- Si: silicon with 1 Cu and 2 H added, and 1 Si removed, in charge state −1, structure abd01a: r2SCAN relative energy (starting structure = 0) 0.04 eV